{"formula": "Ba6Mg7F26", "sg": "Immm", "xc": "r2SCAN shifted to the HSE06 gap", "refractive index at long wavelengths": 1.49, "electronic permittivity": 2.22, "refractive index at 589 nm": 1.50, "birefringence at long wavelengths": 0.005, "birefringence at 589 nm": 0.005, "Abbe number": 100}
{"formula": "CrNiSb2", "sg": "P-3m1", "xc": "DFT-r2SCAN", "states at the Fermi level [per eV per atom]": 0.45}
{"formula": "Cs6SI2Br2", "sg": "C2/m", "xc": "DFT-HSE06", "computed band gap [eV]": 2.67}
{"formula": "RbAg2HfF8", "sg": "C2/m", "xc": "DFT-r2SCAN", "field gradient Vzz (Rb) [×10²¹ V/m²]": -7.71, "field gradient's asymmetry (Rb)": 0.57, "quadrupole coupling size (Rb) [MHz]": 24.9, "highest NQR line (Rb) [MHz]": 13.1, "field gradient Vzz (Ag) [×10²¹ V/m²]": 9.47, "field gradient's asymmetry (Ag)": 0.60}
{"formula": "SnAs3", "sg": "Pmm2", "xc": "DFT-r2SCAN", "interband ε2 (3 eV)": 17, "interband ε2 (5 eV)": 7.1}
{"formula": "Sr2AgAu4Ge3", "sg": "P-4m2", "xc": "DFT-r2SCAN", "formation energy [eV/atom]": -0.49}
{"formula": "TlPbIrO4", "sg": "Imma", "xc": "DFT-r2SCAN", "computed band gap [eV]": 0.00}
{"formula": "MoFe4Cu", "sg": "F-43m", "xc": "DFT-r2SCAN", "log moment slope with log volume": 1.54, "hydrostatic bulk modulus [GPa]": 170}